GGA-PBEsol predicts that the band of the bend of OH bonded to Ga and In (the higher in wavenumber of 2 such; one mode per cell) at the reacting site before the step O-H* + Si2Cl6 → O-Si(SiCl3)Cl2* + HCl (SiCl3 = trichlorosilyl) on amorphous InGaZnO4 surface model (OH coverage = 6.9 nm⁻²) (1.2 nm² surface cell) (remark: not checked against measurements; one small patch, and a learned potential made the glass) has an infrared intensity per cell for polarization perpendicular to the surface of 6.4 km/mol.

GGA-PBEsol gives the band of the rock of CH3 bonded to N (the higher in wavenumber of 2 such; one mode per cell) at the reacting site after the step SiMe3(NMe2) → SiMe3* + NMe2* on adsorbate-free (-111) face of monoclinic-phase HfO2 (1.3 nm² surface cell) (remark: not checked against measurements; the product may have lower forms; rough, from few k-points) an absolute IR intensity A per cell (E ∥ surface, both directions summed) of 3.6 km/mol.